DFT results

compound  space group  functional  result  lab value
monoclinic ZnSiPSb  Cc  PBEsol  density 4.540 g/cm³; mean distance to the nearest neighbour 2.366 Å; lattice constant a 8.064 Å; lattice constant b 8.066 Å; lattice constant c 6.772 Å; β of the conventional cell 125.2 °  -
beta-nickel monoaluminide  -  r2SCAN  density 6.071 g/cm³; mean distance to the nearest neighbour 2.478 Å; lattice constant a 2.862 Å; shortest distance from Ni to another atom 2.478 Å  density = 5.9 g/cm³ (298 K), a = 2.886 Å (CsCl type (B2))
orthorhombic InGa2Al2P5  Imm2  HSE06  density 3.577 g/cm³; mean distance to the nearest neighbour 2.393 Å  -
hexagonal CeCu2Al3  P6/mmm  PBEsol  density 5.779 g/cm³; mean distance to the nearest neighbour 2.635 Å; lattice constant a 5.341 Å; lattice constant c 4.050 Å; mean distance from the Cu site to its 6 nearest neighbours 2.545 Å  -
Mn5InAl4  P4/mmm  PBEsol  density 6.152 g/cm³; mean distance to the nearest neighbour 2.597 Å; lattice constant a 2.779 Å; lattice constant c 17.38 Å; mean distance from the Mn site to its first shell of neighbours 2.678 Å  -
tetragonal Ca2Cu2ZnO2S2  I4/mmm  HSE06  density 4.607 g/cm³; mean distance to the nearest neighbour 2.280 Å; lattice constant a 3.934 Å; lattice constant c 17.18 Å; mean distance from the Ca site to its 4 nearest neighbours 2.473 Å  -
rhombohedral Sr2PtAl  R3m  r2SCAN  density 4.840 g/cm³; mean distance to the nearest neighbour 2.910 Å; lattice constant a 4.342 Å; lattice constant c 25.05 Å; mean distance from the Pt site to its 3 nearest neighbours 2.507 Å  -
rhombohedral Hf2FeN  R3m  r2SCAN  density 12.26 g/cm³; mean distance to the nearest neighbour 2.360 Å; lattice constant a 3.142 Å; lattice constant c 20.29 Å; mean distance from the Fe site to its 12 nearest neighbours 2.936 Å  -